Simulation summary

## Ti12GeW2O32 (C2)
r²SCAN results
high-frequency dielectric constant ε_∞ (r2SCAN): 6.27

## rhombohedral GeSiTe2 (R3m, no. 160)
r²SCAN results
high-frequency dielectric constant ε_∞ (r2SCAN): 40.81

## orthorhombic BaHfSe3 (Pnma, no. 62)
r²SCAN results
high-frequency dielectric constant ε_∞ (r2SCAN): 7.34

## cubic Ra2ZnTeO6 (Fm-3m, no. 225)
r²SCAN results
high-frequency dielectric constant ε_∞ (r2SCAN): 4.49